With PET-OMAD-S (machine-learned potential), we obtain for Cl substituting for Te in Hf6FeTe2 (P31m) (1 in 6) (remark: doubtful: the cell isn't fully relaxed) a substitution energy of 1.1 eV.
With r²SCAN, we obtain for the neutral point defect V_Au (next to 12 Cu) in Au3Cu8 (C2/m) (33-atom cell) a mean outward NN displacement Δr around the defect of -0.075 Å and a maximum atomic displacement in the host lattice of 0.110 Å.
With HSE, we obtain for Zr3Se4 (C2/m) a density of states N(E) averaged over approximately EF ± 0.2 eV of 0.447 states/eV per atom.
With r2SCAN+SOC, we obtain for Se substituting for S (next to 3 Hf and 3 Sc) in Sc3HfC2S2 (P3m1) (1 in 8) (remark: doubtful: it includes the strain energy of another functional's geometry) a substitution energy of 0.8 eV.
Calculations on the (101) Ir5ZnAl4 surface (P4/mmm) (11.7 Å film) with HSE (remark: doubtful: it includes the strain energy of another functional's geometry) yield a surface formation energy of 3.0 J/m^2.
Calculations on Ag2Al (Cm) with PET-MAD-S 1.6 (machine-learned potential) yield a volume of 17 A^3/atom.
With GGA-PBEsol, we obtain for Cl substituting for O (site 6 of 8) in Hf2WTiO8 (Pm) (1 in 16) a largest atomic spin magnetic moment of 0.923 μ_B.
Calculations on the (100) YZn2Ga2 surface (P4/nmm) (6.1 Å film) with GGA-PBEsol yield a surface formation energy of 1.3 J/m^2.
Calculations on LiAg2PSe4 (I-42m) with r2SCAN+D4 yield a lowest photon energy hν with α ≥ 10 μm⁻¹ of 2.059 eV, a R(589 nm) of 27.99 %, a refractive index n (λ = 589 nm) of 3.148, an imaginary refractive index (589 nm) of 0.530, a refractive index n (λ = 193 nm) of 1.922 and an imaginary refractive index (193 nm) of 1.125.
Calculations on a neutral Ge interstitial in NaGeBiTe3 (P3m1) (24-atom cell) with r²SCAN yield a maximum atomic displacement in the host lattice of 0.366 Å.
With PET-OMAD-S (machine-learned potential), we obtain for Mg2YIn3 (Cmmm) a softest optical mode frequency at q = 0 (negative if unstable) of 79.14 cm^-1.
Calculations on the (100) surface of Mg7InSn2 (I4/mmm) (7.2 Å film) with MS-B86bl yield a calculated VBM–CBM gap of 0.0 eV.
With BLYP, we obtain for the point defect Ge_Ga in Mn2IrGa (P4/mmm) (1 in 8) (remark: not the ground state; doubtful: the average over energy may be far from the value at the Fermi level itself, and can even change the other way) a density of states N(E) averaged over approximately EF ± 0.4 eV of 0.843 states/eV per atom and a DOS spin polarization near EF of 4.02 %.
Calculations on the (010) SrAu3Sn3 surface (Pmmn) (11.2 Å film) with SOGGA yield a work function φ of 3.9 eV.
Calculations on Si2AsNO (P21) with LAK yield a direction-averaged hole mass mh (harmonic mean) of 1.312 mₑ and an optical transition energy (median) of 6.474 eV.
With PBEsol+SOC, we obtain for a neutral Ac vacancy in MgAc2O4 (I4/mmm) (35-atom cell) (remark: doubtful: the moment doesn't fit the electron count, so bands are partly filled on this k-mesh) a calculated widest DOS gap near the Fermi level EF of 3.189 eV and a calculated HOMO-LUMO gap of 0.000 eV.
With r2SCAN+rVV10, we obtain for the (100) Co4Ni5 surface (I4/mmm) (3.7 Å film) (remark: doubtful: it includes the strain energy of another functional's geometry) a surface formation energy of 2.8 J/m^2.
Calculations on the point defect Pd_Ge (next to 3 Co and 6 Ti) in TiCoGe (P31m) (1 in 9) with r²SCAN (remark: doubtful: the reference from which the result counts may be unsound) yield a substitution energy of 0.9 eV.
With r²SCAN, we obtain for the point defect Ga_Si in Ca4Al3Si (Pmm2) (1 in 4) a density of states N(E) averaged over approximately EF ± 0.4 eV of 0.542 states/eV per atom.
Calculations on Ti2TaRu3 (Cmmm) with r²SCAN yield a volume of 15 A^3/atom.
Calculations on a neutral Al vacancy (next to 4 Al, 4 Ni and 4 Ti) in Ti2TaNi2Al5 (P4/mbm) (40-atom cell) with r2SCAN+rVV10 yield a density of states N(E) averaged over approximately EF ± 0.4 eV of 0.570 states/eV per atom.
Calculations on the (0001) dicesium cerium hexachloride surface (P-3m1) (18.0 Å film) with GGA-PBEsol yield an electron affinity of 5.2 eV.
Calculations on the point defect In_Al in YCuAl (P31m) (1 in 9) with TM (remark: doubtful: it includes the strain energy of another functional's geometry) yield a substitution energy of 0.0 eV.
With GGA-PBEsol, we obtain for the neutral point defect H_i in Ta2V3Sn (P63/mmc) (36-atom cell, from the pure elements) a formation energy E_f of -0.8 eV.